Calculated properties

HSE06 hybrid DFT predicts that Sb substituting for W (next to 1 C and 5 N) in NbW3CN3 [Cm] (1 in 9) has an electronic density of states near the Fermi level (within about 0.4 eV) of 0.246 states/eV per atom.